Computed values

r2SCAN gives Si substituting for Ga complexed with Mn substituting for Ga in α-GaN (charge +1, Cs symmetry, local vibrational mode: the 3rd highest of 8) (remark: may lie within the host's longitudinal optical band) a ²⁸Si→³⁰Si isotope shift of the harmonic frequency for the defect's Si atom of -3.9 cm^-1.

r2SCAN predicts that Ta substituting for W complexed with N substituting for S in tungstenite (WS$_{2}$) [P6$_{3}$/mmc] (2H polytype, at the measured lattice, charge 0, Cs symmetry, local vibrational mode: the highest of 4) has a harmonic wavenumber shift Δν for ¹⁵N-for-¹⁴N substitution at the defect's nitrogen atom of -19.9 cm^-1.

r2SCAN gives N substituting for O complexed with Mg substituting for Ga in β-Ga$_{2}$O$_{3}$ [C2/m] (charge +3, at a 6-fold site of Ga and a 3-fold site of O, C1 symmetry, local vibrational mode: the 2nd highest of 2, an asymmetric O-N-O stretch) (remark: its lab check passed, but had no case like this) a harmonic wavenumber shift Δν for ¹⁵N-for-¹⁴N substitution at the defect's nitrogen atom of -20.2 cm^-1.

r2SCAN gives Ti on Si's site next to interstitial N in 4H-SiC [P63mc] (4H polytype, charge +2, Cs symmetry, local vibrational mode: the only one, mainly a stretch of C-N) a harmonic wavenumber shift Δν for ¹⁵N-for-¹⁴N substitution at the defect's nitrogen atom of -23.4 cm^-1 and a Δν$_{harm}$ (¹²C→¹³C, one C at 1.26 Å from defect N) of -32.9 cm^-1.

r2SCAN gives Cu substituting for Ga complexed with B substituting for Ga in zinc-blende GaAs (charge -1, Cs symmetry, local vibrational mode: the 2nd highest of 3) (remark: a nearby empty level may soften the modes too much) a harmonic vibrational frequency shift on substituting ¹⁰B for the defect's ¹¹B of 21.9 cm^-1.